Computed values

ordered PtSe1.5Te0.5 (space group P3m1), P = 0.5 GPa; r²SCAN+rVV10; atomic volume: 21.6 Å^3/atom
GdCuO2 (space group R-3m); HSE06; atomic volume: 16.1 Å^3/atom